{"formula": "tungsten disilicide (WSi2)", "sg": "Fm-3m, #225", "xc": "MACE-MPA-0 (machine-learned potential)", "energy relative to the P6222 phase [meV per atom]": 803.1}